DFT results

## orthorhombic ScIn2N3 [Cmc21, No. 36]
r2SCAN results
average volume per atom: 15.2 Å³ per atom